First-principles data

the transition state of the gas-phase oxidative addition IrCp(CO) + GeH4 → IrH(GeH3)Cp(CO) (triplet path) was studied in ωB97X-D3(BJ), where its interatomic distance R(Ge-H) of the cleaving bond equals 1.66 angstrom, its Mayer bond order of the breaking Ge–H bond equals 0.67, its d(Ir–Ge) of the forming bond equals 2.74 angstrom, its Mayer bond order of the forming Ir-Ge bond equals 0.35, its d(Ir–H) of the forming bond equals 1.80 angstrom and its Mayer bond order of the forming Ir-H bond equals 0.32.